Compound & Space group & Case & Functional & Result & measured \\
\hline
HgZnTe$_{2}$ & P$\bar{4}$m2 & on the lattice of CdZnTe2 & DFT (PBE) & min. optical phonon freq. at Γ (imag. as negative) 29.01 1/cm & - \\
TiO$_{2}$ (anatase) & - & -2.25% uniaxial strain along [001], other dimensions held & DFT (PBE) & min. optical phonon freq. at Γ (imag. as negative) 128.2 1/cm; average high-frequency dielectric constant 6.707; static refractive index n(0) averaged over directions 2.590; signed birefringence (n$_{ε}$ − n$_{ω}$) -0.113 & unstrained TiO2 (anatase, I41/amd): electronic permittivity = 6.25 (at 600 nm), refractive index = 2.554 (at 589 nm), size of the birefringence = 0.073 (at 589 nm, uniaxial negative) \\
PtSe$_{2}$ & - & two-dimensional (2D) nanosheet & PW91 & min. optical phonon freq. at Γ (imag. as negative) 169.1 1/cm & - \\
LaAl$_{2}$GaO$_{6}$ & R3 & - & DFT (PBEsol) & min. optical phonon freq. at Γ (imag. as negative) 128.8 1/cm & - \\
CaMgF$_{4}$ & P4/mmm & - & DFT (PBE) & min. optical phonon freq. at Γ (imag. as negative) 42.89 1/cm; average high-frequency dielectric constant 2.208; static refractive index n(0) averaged over directions 1.486; signed birefringence (n$_{ε}$ − n$_{ω}$) 0.007 & - \\
Ge$_{7}$Sn & P3m1 & +1.5% biaxial strain in the (0001) plane & GFN1-xTB (tight binding) & min. optical phonon freq. at Γ (imag. as negative) 33.12 1/cm & - \\
InSbSe$_{2}$Te & R3m & - & PBEsol+D3 & min. optical phonon freq. at Γ (imag. as negative) 61.42 1/cm & - \\
α-Hf & - & +0.75% biaxial strain in the (10-10) plane & DFT (PBEsol) & min. optical phonon freq. at Γ (imag. as negative) 78.14 1/cm & - \\
Fe$_{3}$CoNi$_{2}$P$_{3}$ & Amm2 & - & PET-OMat-S (machine-learned potential) & min. optical phonon freq. at Γ (imag. as negative) 125.7 1/cm & - \\
BiCuSeO & P4/nmm & at 10 GPa & PET-OMat-S (machine-learned potential) & min. optical phonon freq. at Γ (imag. as negative) 66.57 1/cm & - \\
B1 YAs & - & -2.25% uniaxial strain along [001] & rSCAN & min. optical phonon freq. at Γ (imag. as negative) 171.6 1/cm & - \\
Si & - & sheet & PBE+D3(BJ) & min. optical phonon freq. at Γ (imag. as negative) -141.9 1/cm & - \\
ZrS2 & - & sheet, -1.5% biaxial strain in its plane & DFT (PBEsol) & min. optical phonon freq. at Γ (imag. as negative) 108.1 1/cm & - \\
trigonal ordered GaTe$_{0.25}$Se$_{0.25}$S$_{0.5}$ & P3m1, trigonal & - & PBE+D3(BJ) & min. optical phonon freq. at Γ (imag. as negative) 22.75 1/cm & - \\
NaSb & P4/mmm & +2% biaxial strain in the (001) plane, other dimensions held & DFT (PBEsol) & min. optical phonon freq. at Γ (imag. as negative) 105.0 1/cm & - \\
AlGaP$_{2}$Se$_{8}$ & C2 & - & DFT (PBEsol) & min. optical phonon freq. at Γ (imag. as negative) 38.83 1/cm & - \\
rhombohedral GeSe & - & - & PET-OMat-S (machine-learned potential) & min. optical phonon freq. at Γ (imag. as negative) 109.0 1/cm & - \\
naquite (FeSi) & - & -3% uniaxial strain along [001] & DFT (PBEsol) & min. optical phonon freq. at Γ (imag. as negative) 212.6 1/cm & - \\
γ-TiAl & P4/mmm & - & r2SCAN meta-GGA & min. optical phonon freq. at Γ (imag. as negative) 280.8 1/cm & - \\
B2 RuAl & - & -1.5% biaxial strain in the (001) plane & DFT (PBEsol) & min. optical phonon freq. at Γ (imag. as negative) 330.0 1/cm & - \\
B$_{2}$NP & R3m & +2% biaxial strain in the (0001) plane, other dimensions held & PET-MAD-S 1.6 (machine-learned potential) & min. optical phonon freq. at Γ (imag. as negative) 312.1 1/cm & - \\
MgCdTe$_{2}$ & P4/mmm & - & r2SCAN meta-GGA & min. optical phonon freq. at Γ (imag. as negative) 35.02 1/cm & - \\
Bi$_{2}$Te$_{3}$ & - & two-dimensional (2D) nanosheet, +1% biaxial strain in its plane & DFT (PBEsol) & min. optical phonon freq. at Γ (imag. as negative) 36.34 1/cm & - \\
GeSi5 & I-4m2 & at 1 GPa & GFN1-xTB (tight binding) & min. optical phonon freq. at Γ (imag. as negative) 93.96 1/cm & - \\
SbGa$_{4}$PAs$_{4}$ & Cm & - & GFN1-xTB (tight binding) & min. optical phonon freq. at Γ (imag. as negative) 31.89 1/cm & - \\
TaIrCoAl & P4mm & - & PET-OMat-S (machine-learned potential) & min. optical phonon freq. at Γ (imag. as negative) 114.3 1/cm & - \\
wurtzite MgTe & P6$_{3}$mc & +2.4% biaxial strain in the (0001) plane, other dimensions held & DFT (PBEsol) & min. optical phonon freq. at Γ (imag. as negative) 40.08 1/cm; average high-frequency dielectric constant 5.572; static refractive index n(0) averaged over directions 2.360; signed birefringence (n$_{ε}$ − n$_{ω}$) 0.025 & - \\
InGaAl2Sb4 & P3m1 & -3% biaxial strain in the (0001) plane & DFT (PBEsol) & min. optical phonon freq. at Γ (imag. as negative) 22.19 1/cm & - \\
SnSi$_{3}$C$_{4}$ & P$\bar{4}$3m & -3.6% uniaxial strain along [111] & r2SCAN meta-GGA & min. optical phonon freq. at Γ (imag. as negative) 228.7 1/cm; average high-frequency dielectric constant 7.321; static refractive index n(0) averaged over directions 2.706 & - \\
YSc$_{2}$InN$_{4}$ & I$\bar{4}$m2 & +1.5% biaxial strain in the (001) plane, other dimensions held & r2SCAN meta-GGA & min. optical phonon freq. at Γ (imag. as negative) 108.2 1/cm & - \\
Au$_{3}$CdSn & P3m1 & - & DFT-LDA & min. optical phonon freq. at Γ (imag. as negative) 63.48 1/cm & - \\
wurtzite BN & - & - & r2SCAN meta-GGA & min. optical phonon freq. at Γ (imag. as negative) 487.4 1/cm; average high-frequency dielectric constant 4.461 & BN (zincblende, F-43m): electronic permittivity = 4.5 \\